* C6H2Cl3OTl (#15): r²SCAN+rVV10 11 component of the elastic stiffness tensor in Voigt notation 32.1 GPa, 12 component of the elastic stiffness tensor in Voigt notation 9.1 GPa, 13 component of the elastic stiffness tensor in Voigt notation 11.5 GPa, 22 component of the elastic stiffness tensor in Voigt notation 20.4 GPa, 23 component of the elastic stiffness tensor in Voigt notation 8.4 GPa, 33 component of the elastic stiffness tensor in Voigt notation 26.3 GPa
* Y4SiTe3 (#65): r²SCAN+rVV10 11 component of the elastic stiffness tensor in Voigt notation 115 GPa, 12 component of the elastic stiffness tensor in Voigt notation 22.5 GPa, 13 component of the elastic stiffness tensor in Voigt notation 62.1 GPa, 22 component of the elastic stiffness tensor in Voigt notation 155 GPa, 23 component of the elastic stiffness tensor in Voigt notation 20.1 GPa, 33 component of the elastic stiffness tensor in Voigt notation 119 GPa
* Pd5S2 (#15): r2SCAN meta-GGA 44 component of the elastic stiffness tensor in Voigt notation 40.5 GPa, 55 component of the elastic stiffness tensor in Voigt notation 22.9 GPa, 66 component of the elastic stiffness tensor in Voigt notation 17.8 GPa, 15 component of the elastic stiffness tensor in Voigt notation 1.0 GPa, 25 component of the elastic stiffness tensor in Voigt notation 14.2 GPa, 35 component of the elastic stiffness tensor in Voigt notation 19.1 GPa
* BaPdP2O7 (#62): r2SCAN meta-GGA 11 component of the elastic stiffness tensor in Voigt notation 98.8 GPa, 12 component of the elastic stiffness tensor in Voigt notation 40.0 GPa, 13 component of the elastic stiffness tensor in Voigt notation 12.3 GPa, 22 component of the elastic stiffness tensor in Voigt notation 53.8 GPa, 23 component of the elastic stiffness tensor in Voigt notation 11.5 GPa, 33 component of the elastic stiffness tensor in Voigt notation 47.8 GPa
* TbFeGe2 (#11): r2SCAN meta-GGA 11 component of the elastic stiffness tensor in Voigt notation 165 GPa, 12 component of the elastic stiffness tensor in Voigt notation 63.5 GPa, 13 component of the elastic stiffness tensor in Voigt notation 60.7 GPa, 22 component of the elastic stiffness tensor in Voigt notation 153 GPa, 23 component of the elastic stiffness tensor in Voigt notation 67.7 GPa, 33 component of the elastic stiffness tensor in Voigt notation 157 GPa
* ScHf3Zn8 (#156): r2SCAN meta-GGA 11 component of the elastic stiffness tensor in Voigt notation 206 GPa, 12 component of the elastic stiffness tensor in Voigt notation 69.0 GPa, 13 component of the elastic stiffness tensor in Voigt notation 65.0 GPa, 33 component of the elastic stiffness tensor in Voigt notation 206 GPa, 44 component of the elastic stiffness tensor in Voigt notation 69.5 GPa, 14 component of the elastic stiffness tensor in Voigt notation 2.2 GPa
* C10H6BrN3S (#2): r²SCAN+rVV10 11 component of the elastic stiffness tensor in Voigt notation 30.0 GPa, 12 component of the elastic stiffness tensor in Voigt notation 5.4 GPa, 13 component of the elastic stiffness tensor in Voigt notation 6.0 GPa, 22 component of the elastic stiffness tensor in Voigt notation 15.2 GPa, 23 component of the elastic stiffness tensor in Voigt notation 11.9 GPa, 33 component of the elastic stiffness tensor in Voigt notation 17.0 GPa
* C13H17BCl2N2 (#9): r²SCAN+rVV10 44 component of the elastic stiffness tensor in Voigt notation 3.6 GPa, 55 component of the elastic stiffness tensor in Voigt notation 5.0 GPa, 66 component of the elastic stiffness tensor in Voigt notation 5.6 GPa, 15 component of the elastic stiffness tensor in Voigt notation 1.8 GPa, 25 component of the elastic stiffness tensor in Voigt notation -1.1 GPa, 35 component of the elastic stiffness tensor in Voigt notation 0.6 GPa